First-principles data

LiAg2Ga [Fm-3m] / GGA-PBE / lowest zone-center optical phonon frequency (negative if imaginary) 92.74 cm⁻¹
TiSiC2 [P3m1], -1% biaxial strain in the (0001) plane / DFT-LDA / lowest zone-center optical phonon frequency (negative if imaginary) 51.64 cm⁻¹
Hf3Fe6Sn2C [P-3m1] / SevenNet-l3i5 (machine-learned potential) / lowest zone-center optical phonon frequency (negative if imaginary) -155.6 cm⁻¹
SnZrSi2O8 [I-4m2], on the lattice of SnGeSi2O8 / GGA-PBEsol / lowest zone-center optical phonon frequency (negative if imaginary) -66.57 cm⁻¹ / mean electronic dielectric constant ε∞ 3.968 / zero-frequency electronic refractive index (directional average) 1.992 / birefringence (ne − no) 0.024
ordered Cd0.5Zn0.5S0.5Se0.5 [P3m1], +0.5% biaxial strain in the (0001) plane / GGA-PBE / lowest zone-center optical phonon frequency (negative if imaginary) 45.21 cm⁻¹
PbFe2OS2 [Pmmn] / SevenNet-0 (machine-learned potential) (remark: doubtful: it relaxed to a cell whose proportions differ from the given one's by over 8%) / lowest zone-center optical phonon frequency (negative if imaginary) 11.46 cm⁻¹
VTiCoSi2 [I-4m2] / PET-OMat-S (machine-learned potential) / lowest zone-center optical phonon frequency (negative if imaginary) -80.73 cm⁻¹
BN [P-6m2], +1.5% uniaxial strain along [11-20] / GFN1-xTB (tight binding) / lowest zone-center optical phonon frequency (negative if imaginary) 11.27 cm⁻¹
LiCu2 [P-3m1] / GGA-PBEsol / lowest zone-center optical phonon frequency (negative if imaginary) 87.66 cm⁻¹
SnO, sheet, +1% biaxial strain in its plane / SevenNet-0 (machine-learned potential) / lowest zone-center optical phonon frequency (negative if imaginary) 96.55 cm⁻¹
Ca2InSbO6 [P4/mmm] / GGA-PBEsol / lowest zone-center optical phonon frequency (negative if imaginary) -136.9 cm⁻¹ / mean electronic dielectric constant ε∞ 4.351 / zero-frequency electronic refractive index (directional average) 2.086 / birefringence (ne − no) 0.011
inverse perovskite LiBaF3 / DFT-LDA / lowest zone-center optical phonon frequency (negative if imaginary) 153.6 cm⁻¹
matlockite-type BiOI / PBE+D3(BJ) / lowest zone-center optical phonon frequency (negative if imaginary) 51.79 cm⁻¹ / mean electronic dielectric constant ε∞ 7.934 / zero-frequency electronic refractive index (directional average) 2.817
Cu3Al [P4/mmm], -1.5% uniaxial strain along [001] / GGA-PBE / lowest zone-center optical phonon frequency (negative if imaginary) 150.6 cm⁻¹
NaLiTa2O6 [R3] / MACE-MPA-0 (machine-learned potential) / lowest zone-center optical phonon frequency (negative if imaginary) 99.41 cm⁻¹
Rb2PtC2 [P-3m1], on the lattice of K2PtC2 / GGA-PBE / lowest zone-center optical phonon frequency (negative if imaginary) 43.75 cm⁻¹
MoRu2Al [Fm-3m] / GGA-PBEsol / lowest zone-center optical phonon frequency (negative if imaginary) 150.7 cm⁻¹
Sn3MgO4 [Amm2], +1.6% biaxial strain in the (001) plane / PBE+D3(BJ) / lowest zone-center optical phonon frequency (negative if imaginary) 74.54 cm⁻¹ / mean electronic dielectric constant ε∞ 6.342
Ge2Si [I-4m2], +1% biaxial strain in the (110) plane / GFN1-xTB (tight binding) / lowest zone-center optical phonon frequency (negative if imaginary) 69.52 cm⁻¹
Al3PAsSb [P3m1], +2% uniaxial strain along [11-20], other dimensions held / GGA-PBE / lowest zone-center optical phonon frequency (negative if imaginary) 55.18 cm⁻¹
TiCu2Al [P4/mmm] / GGA-PBE / lowest zone-center optical phonon frequency (negative if imaginary) 120.8 cm⁻¹
Li2Sn [Fm-3m] / optB86b-vdW / lowest zone-center optical phonon frequency (negative if imaginary) 274.7 cm⁻¹
Se [P3_121] / PBE+D3(BJ) / lowest zone-center optical phonon frequency (negative if imaginary) 125.9 cm⁻¹
Pd5PbSi [R3m] / SevenNet-l3i5 (machine-learned potential) / lowest zone-center optical phonon frequency (negative if imaginary) 59.50 cm⁻¹